DFT results

hydroxylated monoclinic HfO2(-111), with 2.3 terminal OH and 2.3 bridging OH per nm², after adding 3.1 HF per nm², one impact of a neutral 25 eV Ar atom, polar angle 0°, aim 0.1 Å from highest Hf, trajectory clearing F at 0.3 Å above the top by 0.69 Å and Hf at 1.6 Å below the top by 0.10 Å, T_slab = 0 K, depth origin at the host's highest atom, positive downward / r2SCAN molecular dynamics (remark: one trajectory, not a mean) / projectile–nearest-atom separation at 58.3 fs: 2.22 Å / projectile–nearest-atom separation at 96.4 fs: 2.40 Å / projectile–nearest-atom separation at 118.4 fs: 2.53 Å / projectile–nearest-atom separation at 140.4 fs: 2.91 Å / projectile–nearest-atom separation at 181.6 fs: 3.15 Å
Pca2₁ ZrO2 with Sc on 12.5% and W on 6.25% of the cation sites, fully relaxed at zero stress, one Zr26Sc4W2O64 special quasirandom structure, uniform switching path that exchanges the polar and spacer layers / PBEsol (remark: not checked against measurements) / energy of the switched state referenced to the as-built state, dopants staying on the same sites: -2.0 meV per formula unit / half of the polarisation reversal 2P_s along the c-axis: 49.9 μC/cm²
Pt_3 on clean InP(110), most stable structure found, including reactions with the surface / rev-vdW-DF2 (remark: the same calculation in r2SCAN+rVV10 missed its lab check; may include a change of the surface itself; an atom lies within the surface; it reacts with the surface, and a lower structure may well be missing; the program warned about an electronic state) / energy released per atom on forming the adsorbed cluster from free gas-phase atoms (positive if exothermic): 6.16 eV
non-crystalline SiO2 with Si-CH3 groups at 4.1 per nm², one impact of a neutral 15 eV Ar atom, incident along the normal, aimed at a point 0.1 Å from the highest Si atom, on a line that passes 1.28 Å from H 1.7 Å above the top and 1.40 Å from C 0.8 Å above the top, slab at 0 K, at the moment of the greatest force on the projectile / r2SCAN+rVV10 on r2SCAN geometries (remark: not checked against measurements; one trajectory, not a mean; a learned potential made the glass) / P.E. w.r.t. the resting slab and a non-interacting projectile: 8.16 eV
Si(CH3)2(N(C(CH3)(NCH3))(CH3)) on Co(0001) / optB88-vdW//rev-vdW-DF2 (remark: the same calculation in rev-vdW-DF2 missed its lab check) / ΔE_form (ref. CH4(g), NH3(g), SiH4(g), H2(g)): 2.46 eV
rutile SnO2 in P4_2/mnm, substitutional Ni impurity at the Sn site (Ni_{Sn}), -2 charge state, total spin 1, close to D2h / PBEsol on HSE06 geometries (remark: not a gapped ground state in this method) / combined contribution of all nickel atoms to the net spin magnetisation: 1.69 electrons / combined contribution of all oxygen atoms to the net spin magnetisation: 0.40 electrons / combined contribution of all tin atoms to the net spin magnetisation: -0.09 electrons
bimolecular gas-phase abstraction step SiCl3 + SiH2I2 → SiCl3I + SiH2I / ωB97X-D3(BJ) / 298 K reaction entropy at 1 bar: -0.3 J/(mol K) / ΔZPVE from reactants to products: -4.0 kJ mol⁻¹
wurtzite AlN in P63mc, Ru on Al's site, charge -2, 3 unpaired electrons, no free-carrier scattering, averaged over directions / r2SCAN + T-matrix and Boltzmann transport (remark: this method missed its lab check on dopants that give free carriers; the defect's scattering is probably a little low; leaves out scattering by the defect's spin or reorientation) / threshold defect concentration (10% decrease in lattice thermal conductivity κ_lat, 300 K): 2.2e+18 cm^-3 / threshold defect concentration (50% decrease in lattice thermal conductivity κ_lat, 300 K): 3.4e+19 cm^-3
the reaction Ru(dmpd)2* → Ru(CH3C(CH2)CHC(CH2)CH2)(dmpd)* + H* on Ru(10-15) precovered with 5.9 O per nm², 1.69 nm² cell, dmpd: 2,4-dimethylpentadienyl / rev-vdW-DF2 (remark: this method missed its lab check on clean surfaces' barriers; the layer rearranges into a higher form than its reference, and a lower one may exist; the search may have missed a lower arrangement of the layer) / activation barrier relative to the adsorbed reactant: 0.50 eV / apparent activation barrier, referenced to the gas-phase reactant: -2.25 eV
clean (110) face of InSb, reaction SiH4(g) → SiH3* + H* (dissociative adsorption; SiH3 goes to the Sb atom and H to the In atom) at two bonded surface atoms (bare In and bare Sb), surface supercell of 1.80 nm² / RPBE//r2SCAN+rVV10 (remark: not checked against measurements) / adsorption energy before reaction (negative if bound): 0.11 eV / overall reaction energy, from the separated reactants to the product: 1.25 eV / energy of reaction from isolated reactants to product, at the best site identified: 0.35 eV
MoBr4* → MoBr3* + Br* over Si-terminated Mo3Si(110) in the presence of 7.4 CH3 per nm², A = 1.35 nm² / harmonic transition-state theory on optB88-vdW//rev-vdW-DF2 (remark: the same calculation in rev-vdW-DF2 missed its lab check on clean surfaces' barriers; the layer has a lower arrangement that the search missed; the barrier may be far too high, as the top wasn't joined to the reactant; any barrier to entering the layer is left out; no saddle, as the path falls straight to the products; may be too fast, as any rise to the separated fragments isn't counted) / log10 of the reactive uptake coefficient at 300 °C, excluding site blocking by the layer: -11.9
Pca2₁ Hf0.5Zr0.5O2 with 3.12% Ba on cation sites, compensated by vacancies on 1.56% of O sites, (001) thin film, in-plane biaxial strain +1%, one Zr16Hf15BaO63 quasirandom supercell, homogeneous ferroelectric switching along the Pbcm path in which O²⁻ penetrates the cation planes / r2SCAN+rVV10 / mean displacement of the anion sublattice relative to the cation sublattice: 0.688 Å / average dynamical charge per anion along the switching path: -2.07 e
MoP in P-6m2, interstitial Li / PBEsol on r2SCAN geometries (remark: not checked against measurements) / E_sol(Li) vs. bulk Li: 1.86 eV
β-Si3N4(0001) with 6.0 NH2 and 6.0 NH per nm², band of the Hf-N stretch of N bonded to two C and Hf (mixed with the rock of CH3 bonded to N; one mode per cell) at the reacting site before the step N-Hf(NH2)(NMe2)2* + NH3 → N-Hf(NH2)2(NMe2)* + HNMe2 (earlier: Hf(NMe2)4 binds at N-H and loses NMe2 as HNMe2, then NH3 replaces the grafted group's NMe2 with NH2, releasing HNMe2), 1.5 nm² cell / rev-vdW-DF2 (remark: not checked against measurements) / infrared band strength per cell for out-of-plane polarisation: 0.3 km/mol
interstitial O near the SiO2/Si(110) interface, host a-SiO2, depth from interface 1: 4.8 Å, bonded neighbors: 2 Si at q = 0, 2 Si at q = -2 / HSE06 (remark: one site in one model; the defect moves or rebonds away from this site; its depth differs with its charge) / net spin moment, q = -2: 0.00 μB / minimum bond length at the O atom (O–Si bond), charge state -2: 1.638 Å / partial charge of the oxygen atom from intrinsic atomic orbitals, charge state -2: -0.93 e
one Pb atom on free-standing monolayer 1T-TiS2 with two S vacancies, one in each face and as close as they can be / RPBE on r2SCAN+rVV10 geometries (remark: the same calculation in r2SCAN+rVV10 missed its lab check; the empty opening is metastable) / depth of the deepest binding site below the free-atom energy (positive if bound): 2.31 eV / ΔETS for atom permeation, referenced to the gas-phase atom: -0.73 eV / energy of the lowest-energy site referenced to the adatom on the pristine sheet: 0.45 eV / energy difference between the penetration transition state and an adatom on the pristine sheet, positive if the transition state is higher: 2.03 eV